Computed values

DFT-r2SCAN gives a Ga atom (bonded to 4 O; 3.34 Å from the defect) at interstitial H (charge -1; as H on metal; nearest metals Zn at 1.7 Å, Zn at 1.9 Å, Zn at 2.3 Å, Zn at 2.8 Å and Zn at 3.0 Å) in a-Ga-Zn-O (cation ratio Ga:Zn = 1:1) (remark: such values missed their lab check; a learned potential made the glass; usually not the lowest form at this charge; includes a lasting rearrangement of the glass) a C_Q (e²qQ/h) of ⁷¹Ga of 8.5 MHz and a η (EFG) of 0.51.
r²SCAN+rVV10 predicts that a full inhibitor layer of butanethiol (bound by BuSH + OH* → C4H9S* + H2O) on amorphous WO3 with 4.1 OH/nm² (model of the native oxide on W) (1.46 nm² periodic slab, molecular surface concentration 4.1 nm⁻²) (remark: one patch of a glass that a learned potential made; the full layer is unfavourable at 200 °C and 100 Pa; this layer may not form) has a mean S–W bond distance between adsorbate and surface of 2.42 Å, a mean q_B of the largest adsorbed fragment of each molecule of -0.25 e and a shift in the slab cell's dipole moment on inhibitor coverage, relative to the uninhibited surface (positive end towards vacuum counted as positive) of 1.02 e Å.
DFT-HSE06 gives Co adatom on free-standing monolayer 2H-WSe2 (remark: such values missed their lab check) a transition level ε(+1/0) measured from the VBM of 1.22 eV, a transition level ε(+1/0) measured down from the CBM of 0.86 eV and a CTL (+1/0) w.r.t. vacuum of -4.26 eV.
HSE06-D3(BJ)//r²SCAN+rVV10 gives the reaction N-H* + MoO2Cl2 → N-MoO2Cl* + HCl at a full inhibitor layer of butyltrihydroxysilane (bound by Si(nBu)(OH)3 + NH2* → SiC4H11O3* + NH3; 3.4 per nm²) on amorphous Si3N4 with 4.3 NH2 and 4.3 NH per nm² (1.16 nm² cell) (remark: not checked against measurements; its edge-sharing tetrahedra may be unusually reactive; one patch of a glass that a learned potential made; other bonds change too; the slab has a lower form) a ΔE_rxn (separated reactants → adsorbed products) of 0.45 eV.
DFT-HSE06 predicts that V_O defect in the interface region of a-SiO2 on a-InGaZnO4 (4.3 Å into the a-InGaZnO4 layer from interface 2, bonded to 4 Zn, E_F at E_V(a-InGaZnO4), reference: O2 molecules) (remark: one site in one model; not checked against measurements) has a formation energy for a defect charge of +1 of 1.28 eV.
r²SCAN+rVV10 gives the reaction Mo(cht)(CO)3 → Mo(cht)(CO)2* + CO (Mo(cht)(CO)3 = tricarbonyl(cycloheptatriene)molybdenum) at a full inhibitor layer of butylphosphonic acid (bound by BuPO3H2 + OH* → PC4H10O3* + H2O; 3.4 per nm²), less one molecule per cell, on a-SiO2 with an OH site density of 4.1 sites/nm² (slab cell with a surface area of 1.45 nm²) (remark: not checked against measurements; a spectator ligand has slipped on or left its metal; from a constrained structure, not a true saddle; one patch of a glass that a learned potential made; the slab has a lower form) an E_TS − E(separated reactants) of 1.53 eV, an activation barrier relative to the adsorbed state of 2.17 eV and a ΔE_TS = E_TS(with inhibitor) − E_TS(without inhibitor), best site on each surface of 0.85 eV.
r²SCAN-D4//ωB97X-D3(BJ) predicts that the gas-phase dissociation CHF2OCH3 → CHF2OCH2 + H (parent molecule: difluoromethyl methyl ether) (remark: not checked against measurements) has a bond cleavage energy at 0 K of 4.03 eV.
r²SCAN ΔSCF predicts that a Ti atom (bonded to 5 N at 1.99 to 2.14 Å and 1 F at 2.16 Å; bonded to the added F; in the electrode's outer plane) at interstitial F (2.0 Å into the monoclinic HfO2(010) from the electrode's outer plane) in a stack of metal-insulator-metal stack of monoclinic (010) HfO2 with (001) TiN electrodes (remark: atoms' shifts narrowly missed their lab check; one small model of the interface; the stack has a lower, rebuilt form; includes a wider rearrangement of the stack; atoms move off their sites) has a Ti 2p binding energy shift with respect to the same atom without the defect of -0.07 eV.
transition-state theory on ωB97M-V//r²SCAN+rVV10 gives the reaction O-H* + SiMe3(NMe2) → O-SiMe3* + HNMe2 (SiMe3(NMe2) = (dimethylamino)trimethylsilane) on aminated m-HfO2(001) (3.8 μ-NH2 and 3.8 μ-OH per nm²) (in-plane cell area 1.06 nm², pressure of the gas 10 Pa) (remark: r2SCAN+rVV10 missed its lab check on sticking probabilities; a lower path may exist; the slab has a lower form; with estimated vibrations) a lg(r_net / s⁻¹) per site, competing pathways excluded, T = 150 °C of -21.5, a lg(r_net / s⁻¹) per site, competing pathways excluded, T = 250 °C of -17.9, a lg(r_net / s⁻¹) per site, competing pathways excluded, T = 350 °C of -15.4 and a lg(r_net / s⁻¹) per site, competing pathways excluded, T = 450 °C of -13.6.
DFT-PBEsol gives a single Mo adatom on Ru(0001) with Si in a quarter of its top layer (remark: not checked against measurements; the added element's arrangement is assumed) an E_a for hopping along the fast-diffusion direction of 0.594 eV.
DFT-r2SCAN gives helium in an interstitial position (He_i) in titanium silicide TiSi2 [Fddd] (most favorable site, He coordination: 1 Ti + 2 Si, host Si off-lattice) a lowest of the three local vibrational mode energies of He (host atoms fixed) of 54 meV, a He vibrational energy ħω (middle of three modes, frozen host lattice) of 62 meV and a ħω_max of the three He modes (fixed host) of 109 meV.
HSE06 ΔSCF on r²SCAN+rVV10 geometries predicts that a C atom (in C6H19N2Si, which has no bond to the surface; bonded to 3 H and N; C-N 1.46 Å) of reacted SiMe2(NMe2)2 (turned into C6H19N2Si (with H from the slab, with no bond to the surface)) on hydroxylated (001) face of anatase-phase TiO2 bearing 4.7 terminal OH groups per square nanometer (at a coverage of 0.78/nm²) (remark: its lab check passed, but had no case like this; the real surface's full reconstruction is left out; other products may be lower) has a BE(C 1s) relative to E_vac of the surface prior to adsorption (single-line experimental calibration) of 291.18 eV.
RPBE on r²SCAN geometries predicts that La at an W site in a-WN (site average) (remark: not checked against measurements; a learned potential made the glass; only 1 site gave a value; sites were chosen for an easy hop of the host's atom) has an energy barrier for hopping into an adjacent W vacancy of 0.42 eV and a vacancy-hop activation energy relative to W self-diffusion (migration barrier difference minus binding energy) of -0.37 eV.
DFT-PBEsol gives a free-standing (100) nanofilm (thickness 0.39 nm) of Pt [Fm-3m] (2 monolayers) (remark: not checked against measurements) an E − E_bulk per atom at 0 K of 1.076 eV atom⁻¹ and an effective surface energy γ_eff at 0 K (excess energy per nominal area) of 2.25 J/m^2.
PBE0-D3(BJ)//ωB97X-D3(BJ) gives the gas-phase dissociation GeMe(OMe) → GeMe + OCH3 (remark: not checked against measurements) a bond cleavage energy at 0 K of 3.68 eV.
rev-vdW-DF2//r²SCAN+rVV10 predicts that the etch step *TiF3 + *F → TiF4(g) (the Ti is an adatom, and takes F from the terrace) on Ti(0001) with 3.4 F per nm² on its terrace (1.19 nm² cell) (remark: not checked against measurements; its electronic state is in doubt; r2SCAN+rVV10's magnetism here may be an artefact) has an energy of reaction with the products at infinite separation of 4.24 eV, a ΔE_rxn before desorption of the products of 0.30 eV and an energy to desorb the gaseous product of 3.94 eV.
DFT-PBEsol gives randomly distributed substitutional Al on Zr sites in intermetallic ZrAl [Cmcm] (defect-to-lattice-site ratio 6.2:100, corresponding to 12% of the zirconium positions) an electronic density of states at the Fermi energy, N(E_F) of 0.65 states/(eV atom).
DFT-r2SCAN gives substitutional Cl at the O site in a-InGaZnO with In:Ga:Zn = 3:1:1 (Fermi level at the CB minimum, reservoirs ½Cl2 and ½O2) (remark: a learned potential made the glass; not checked against measurements; some sites trap no further electrons) a formation energy spread (1σ) over sites at charge +1 of 0.63 eV.
LAK ΔSCF on r²SCAN geometries predicts that a Zn atom (with a share of the trapped electrons; neighbours O at 1.95, 2.08 and 2.08 Å; nearest metal Ga at 2.38 Å; 2.48 Å from the defect) at interstitial H (charge -1; as a hydroxyl; nearest metals Zn at 2.4 Å, Zn at 2.5 Å, Ga at 2.5 Å, Zn at 2.8 Å and In at 3.1 Å) in non-crystalline In–Ga–Zn oxide with [In]:[Ga]:[Zn] = 1:3:2 (remark: not checked against measurements; a learned potential made the glass; metals trap two of the electrons, and in HSE06 such forms are almost never as stable as charge +1; includes a lasting rearrangement of the glass; without the cell's charged background, about 0.2 eV higher per unit of positive charge) has a Zn 2p XPS binding energy shift vs. the mean over Zn atoms in the defect-free film of 0.12 eV.
DFT-r2SCAN gives H interstitial in amorphous In-Ga-O (In:Ga = 1:1) (defect charge +1, hydroxyl bridging Ga and In via its O, with bonds of 1.95 and 2.16 Å respectively, H to next O 1.79 Å) (remark: a learned potential made the glass; this method's wavenumbers just missed their lab check) a ν_O-H (harmonic) of 3507 cm⁻¹, an O-H bond length of 0.975 Å and a Bader charge of the hydrogen atom of 0.60 e.
DFT-r2SCAN gives Ge (Fd-3m) substitutionally doped with 1.4×10²¹ cm⁻³ Al (3.12 at.%) (periodically repeated neutral dopants, lattice constants fixed at the undoped r2SCAN values, no SOC, L-point conduction band edge) (remark: the same calculation in HSE06 missed its lab check; the band edge that is followed isn't the host's outermost in this method) a theoretical change in E_g on adding as many holes to the undoped host in jellium of 0.015 eV.
HISS predicts that hydrogen in an interstitial position (H_i) in diamond (C) (total magnetic moment 0 μB for q = +1 and 1 μB for q = 0) (remark: such values missed their lab check) has a spectral width of the emission at T = 0 K (e⁻ capture, initial q = +1) of 0.94 eV.
DFT-PBEsol predicts that KTaO3 (perovskite) (film orientation: (001), biaxial strain: -3%, space group: P4mm, axes: pseudocubic with a ≤ b, single domain, fixed strain, 0 K) (remark: the same calculation in r2SCAN+rVV10 missed its lab check; functionals give different space groups; the soft mode is very sensitive to the pseudopotentials) has an effective out-of-plane k value over ±1 MV/cm of 15.7, an induced polarization along the film normal at E = 1 MV/cm (stiffer bias polarity) of 1.28 μC/cm² and an ESD (1 MV/cm, field normal to film, stiffer sense) of 0.63 J/cm³.
dielectric-dependent range-separated hybrid r²SCAN predicts that Pt on Mo's site in free-standing monolayer 2H-MoS2 (remark: such values missed their lab check) has a transition level ε(+2/+1) measured from the VBM of -0.14 eV, a transition level ε(+2/+1) measured down from the CBM of 2.90 eV, a CTL (+2/+1) w.r.t. vacuum of -6.80 eV, a transition level ε(+1/0) measured from the VBM of 0.85 eV, a transition level ε(+1/0) measured down from the CBM of 1.90 eV and a CTL (+1/0) w.r.t. vacuum of -5.81 eV.